Computed values

r2SCAN + SOC gives C<sub>12</sub>H<sub>21</sub>ClN<sub>2</sub>O (#2) a spin splitting ΔE<sub>VB</sub> of 0.00 meV, a k-linear spin-splitting coefficient of the valence band of 0.00 eV Å, a CB spin splitting of 0.00 meV and a spin-splitting strength α in the conduction band of 0.00 eV Å. r2SCAN + SOC predicts that C19H16N2OS (P1) has a spin splitting ΔE<sub>VB</sub> of 0.00 meV and a CB spin splitting of 0.00 meV. r2SCAN + SOC gives C<sub>8</sub>H<sub>14</sub>NO<sub>7</sub>V (#2) a spin splitting ΔE<sub>VB</sub> of 0.00 meV, a k-linear spin-splitting coefficient of the valence band of 0.00 eV Å, a CB spin splitting of 0.00 meV and a spin-splitting strength α in the conduction band of 0.00 eV Å. r2SCAN + SOC predicts that O4 Pt1 Zn2 (#95) has a spin splitting ΔE<sub>VB</sub> of 11 meV, a k-linear spin-splitting coefficient of the valence band of 0.09 eV Å and a CB spin splitting of 6 meV. r2SCAN + SOC gives Ba9 Ge4 O1 (#87) a spin splitting ΔE<sub>VB</sub> of 0.00 meV, a k-linear spin-splitting coefficient of the valence band of 0.00 eV Å, a CB spin splitting of 0.00 meV and a spin-splitting strength α in the conduction band of 0.00 eV Å. r2SCAN + SOC gives B6 H6 K2 (#225) a spin splitting ΔE<sub>VB</sub> of 0.00 meV, a k-linear spin-splitting coefficient of the valence band of 0.00 eV Å, a CB spin splitting of 0.00 meV and a spin-splitting strength α in the conduction band of 0.00 eV Å. r2SCAN + SOC gives Ag3 Nb1 Se2 Te2 (#35) a spin splitting ΔE<sub>VB</sub> of 18 meV, a k-linear spin-splitting coefficient of the valence band of 0.32 eV Å and a CB spin splitting of 0.00 meV. r2SCAN + SOC gives Ba3TiNb4O15 (Pc) a spin splitting ΔE<sub>VB</sub> of 0.00 meV, a CB spin splitting of 0.00 meV and a spin-splitting strength α in the conduction band of 0.05 eV Å. r2SCAN + SOC predicts that Ag3 Bi2 Cs2 Rb1 (#166) has a spin splitting ΔE<sub>VB</sub> of 0.00 meV, a k-linear spin-splitting coefficient of the valence band of 0.00 eV Å, a CB spin splitting of 0.00 meV and a spin-splitting strength α in the conduction band of 0.00 eV Å. r2SCAN + SOC gives KCuO (I4/mmm) a spin splitting ΔE<sub>VB</sub> of 0.00 meV, a k-linear spin-splitting coefficient of the valence band of 0.00 eV Å, a CB spin splitting of 0.00 meV and a spin-splitting strength α in the conduction band of 0.00 eV Å. r2SCAN + SOC gives Zn3AsI3 (Pm) a spin splitting ΔE<sub>VB</sub> of 6 meV, a k-linear spin-splitting coefficient of the valence band of 0.36 eV Å, a CB spin splitting of 3 meV and a spin-splitting strength α in the conduction band of 0.26 eV Å. r2SCAN + SOC predicts that Ge1 O2 (#141) has a spin splitting ΔE<sub>VB</sub> of 0.00 meV, a k-linear spin-splitting coefficient of the valence band of 0.00 eV Å, a CB spin splitting of 0.00 meV and a spin-splitting strength α in the conduction band of 0.00 eV Å. r2SCAN + SOC gives Al1 Ba1 Cu1 P2 (#67) a spin splitting ΔE<sub>VB</sub> of 0.00 meV, a k-linear spin-splitting coefficient of the valence band of 0.00 eV Å, a CB spin splitting of 0.00 meV and a spin-splitting strength α in the conduction band of 0.00 eV Å. r2SCAN + SOC predicts that Cs2 F7 K1 Mg2 (#139) has a spin splitting ΔE<sub>VB</sub> of 0.00 meV, a k-linear spin-splitting coefficient of the valence band of 0.00 eV Å, a CB spin splitting of 0.00 meV and a spin-splitting strength α in the conduction band of 0.00 eV Å. r2SCAN + SOC predicts that Lu2GeBr2 (R-3m) has a spin splitting ΔE<sub>VB</sub> of 0.00 meV, a k-linear spin-splitting coefficient of the valence band of 0.00 eV Å, a CB spin splitting of 0.00 meV and a spin-splitting strength α in the conduction band of 0.00 eV Å. r2SCAN + SOC gives C<sub>16</sub>H<sub>12</sub>ClNO<sub>2</sub>S (#9) a spin splitting ΔE<sub>VB</sub> of 0.00 meV and a CB spin splitting of 0.00 meV. r2SCAN + SOC predicts that Cs1 Rb1 S4 W1 (#11) has a spin splitting ΔE<sub>VB</sub> of 0.00 meV, a k-linear spin-splitting coefficient of the valence band of 0.00 eV Å, a CB spin splitting of 0.00 meV and a spin-splitting strength α in the conduction band of 0.00 eV Å. r2SCAN + SOC predicts that Rb2 S4 Te1 (#12) has a spin splitting ΔE<sub>VB</sub> of 0.00 meV, a k-linear spin-splitting coefficient of the valence band of 0.00 eV Å, a CB spin splitting of 0.00 meV and a spin-splitting strength α in the conduction band of 0.00 eV Å. r2SCAN + SOC gives C24H28N2O6 (P-1) a spin splitting ΔE<sub>VB</sub> of 0.00 meV, a k-linear spin-splitting coefficient of the valence band of 0.00 eV Å, a CB spin splitting of 0.00 meV and a spin-splitting strength α in the conduction band of 0.00 eV Å. r2SCAN + SOC predicts that Br2 Cd1 (#186) has a spin splitting ΔE<sub>VB</sub> of 0.00 meV and a CB spin splitting of 0.00 meV. r2SCAN + SOC predicts that C<sub>9</sub>H<sub>7</sub>N<sub>7</sub> (#7) has a spin splitting ΔE<sub>VB</sub> of 0.00 meV and a CB spin splitting of 0.00 meV. r2SCAN + SOC gives Ag4 P3 Se4 (#2) a spin splitting ΔE<sub>VB</sub> of 0.00 meV, a k-linear spin-splitting coefficient of the valence band of 0.00 eV Å, a CB spin splitting of 0.00 meV and a spin-splitting strength α in the conduction band of 0.00 eV Å. r2SCAN + SOC predicts that Cs2AgScI6 (Fm-3m) has a spin splitting ΔE<sub>VB</sub> of 0.00 meV, a k-linear spin-splitting coefficient of the valence band of 0.00 eV Å, a CB spin splitting of 0.00 meV and a spin-splitting strength α in the conduction band of 0.00 eV Å. r2SCAN + SOC predicts that H2 I1 S2 Y1 (#11) has a spin splitting ΔE<sub>VB</sub> of 0.00 meV, a k-linear spin-splitting coefficient of the valence band of 0.00 eV Å, a CB spin splitting of 0.00 meV and a spin-splitting strength α in the conduction band of 0.00 eV Å. r2SCAN + SOC predicts that Al1 F4 Tl1 (#15) has a spin splitting ΔE<sub>VB</sub> of 0.00 meV, a k-linear spin-splitting coefficient of the valence band of 0.00 eV Å, a CB spin splitting of 0.00 meV and a spin-splitting strength α in the conduction band of 0.00 eV Å. r2SCAN + SOC gives Br2 Cl4 Po1 Rb2 (#87) a spin splitting ΔE<sub>VB</sub> of 0.00 meV, a k-linear spin-splitting coefficient of the valence band of 0.00 eV Å, a CB spin splitting of 0.00 meV and a spin-splitting strength α in the conduction band of 0.00 eV Å. r2SCAN + SOC gives Li2 O4 Te1 (#91) a spin splitting ΔE<sub>VB</sub> of 2 meV and a CB spin splitting of 0.00 meV. r2SCAN + SOC gives Al1 Li3 O5 Si1 (#33) a spin splitting ΔE<sub>VB</sub> of 0.00 meV and a CB spin splitting of 0.00 meV. r2SCAN + SOC gives F16 Sn6 Ti1 (#15) a spin splitting ΔE<sub>VB</sub> of 0.00 meV, a k-linear spin-splitting coefficient of the valence band of 0.00 eV Å, a CB spin splitting of 0.00 meV and a spin-splitting strength α in the conduction band of 0.00 eV Å. r2SCAN + SOC predicts that In1 Ni1 Pa1 S3 (#63) has a spin splitting ΔE<sub>VB</sub> of 0.00 meV, a k-linear spin-splitting coefficient of the valence band of 0.00 eV Å, a CB spin splitting of 0.00 meV and a spin-splitting strength α in the conduction band of 0.00 eV Å. r2SCAN + SOC gives Cl6 Cs3 La1 (#15) a spin splitting ΔE<sub>VB</sub> of 0.00 meV, a k-linear spin-splitting coefficient of the valence band of 0.00 eV Å, a CB spin splitting of 0.00 meV and a spin-splitting strength α in the conduction band of 0.00 eV Å. r2SCAN + SOC predicts that IrSBr (Pmmn) has a spin splitting ΔE<sub>VB</sub> of 0.00 meV, a k-linear spin-splitting coefficient of the valence band of 0.00 eV Å, a CB spin splitting of 0.00 meV and a spin-splitting strength α in the conduction band of 0.00 eV Å.